Q: What does HSE06 give for Ba2CoNbO6 (space group Fm-3m)?
A: The ρ is 6.985 g/cm³, the average nearest-neighbor distance is 2.138 Å, the a is 7.920 Å and the average nearest-neighbor distance at the 12-coordinate Ba site is 2.800 Å.

Task: estimate the r2SCAN result for Co4NiAl3 (space group P4mm) (+1.12% shear strain between [001] and [100]).
Answer: density of states within about 0.2 eV of the Fermi energy 0.470 states/eV per atom, spin polarisation near the Fermi level -26.55 % and largest atomic spin magnetic moment 2.038 μ_B

Q: What does HSE06 give for BaGd2S3 (space group C2/m)?
A: The ΔE_f is -2.2 eV atom⁻¹.

Task: estimate the r2SCAN+D3(BJ) result for NbW3SSe7 (space group P3m1) (at p = 3 GPa).
Answer: density of states within about 0.4 eV of the Fermi energy 0.212 states/eV per atom

Q: What does PBEsol give for Cu4Ni2SiGeO10 (space group Cm) (remark: doubtful: two programs disagree under PBEsol)?
A: The magnetic moment per atom is 0.2 Bohr magnetons per atom.

Task: estimate the r2SCAN result for V6O (space group P-31m) (in the Fe6O lattice).
Answer: density of states within about 0.2 eV of the Fermi energy 1.278 states/eV per atom

Q: What does LDA give for AlGa3S4Cl4 (space group Cm)?
A: The ΔE_f is -1.1 eV atom⁻¹.

Q: What does GFN1-xTB (tight binding) give for CSi5 (space group R32) (biaxial ε_∥ = +0.5%, (0001) plane)?
A: The atomic volume is 18 Å^3/atom.